- SnZnS₂ in P4/mmm: PBE electronic density of states near the Fermi level (within about 0.4 eV) 0.314 states/eV per atom
- CoNi3Si8 in Pm-3m, +1.6% biaxial strain in the (110) plane: PBE (remark: doubtful) electronic density of states near the Fermi level (within about 0.4 eV) 0.185 states/eV per atom
- TiTaCo₂Al₈ in Imm2, biaxially strained by +3% in the (001) plane, cell otherwise fixed: PBEsol electronic density of states near the Fermi level (within about 0.4 eV) 0.704 states/eV per atom, spin polarisation near the Fermi level 1.09 %, maximum atom-resolved spin moment 0.266 Bohr magnetons, avg. in-plane stress (+ = tension) 7.736 GPa
- NbAlN₂ in P6̄: LDA electronic density of states near the Fermi level (within about 0.4 eV) 0.225 states/eV per atom
- nickel(II) sulfide (NiS) in Cmc2₁: PBE electronic density of states near the Fermi level (within about 0.4 eV) 1.067 states/eV per atom
- Ta₂NbN₃ in P6̄2m, under uniaxial strain of +1% in the [0001] direction: PBEsol electronic density of states near the Fermi level (within about 0.4 eV) 0.112 states/eV per atom, strain energy per atom 2.094 meV/atom, applied uniaxial stress (σ > 0 for tension) 5.980 GPa
- Ti4TaNb2Al9 in Pmmm, +1% biaxial strain in the (010) plane: LDA electronic density of states near the Fermi level (within about 0.4 eV) 0.628 states/eV per atom, strain energy per atom 2.565 meV/atom, avg. in-plane stress (+ = tension) 2.793 GPa
- La₂V₂O₉ in C2/m: r2SCAN electronic density of states near the Fermi level (within about 0.4 eV) 0.085 states/eV per atom
- PtNi₃Si₈ in P4/mmm: revTPSS electronic density of states near the Fermi level (within about 0.4 eV) 0.305 states/eV per atom
- HfWTi₂O₈ in Pm, biaxially strained by +1% in the (001) plane, cell otherwise fixed: LAK (remark: doubtful) electronic density of states near the Fermi level (within about 0.4 eV) 0.412 states/eV per atom
- Co₂Ir in I4/mmm: SCAN electronic density of states near the Fermi level (within about 0.4 eV) 1.058 states/eV per atom, maximum atom-resolved spin moment 1.894 Bohr magnetons
- TaW3S8 in Pmm2, at 8 GPa: LDA electronic density of states near the Fermi level (within about 0.4 eV) 0.214 states/eV per atom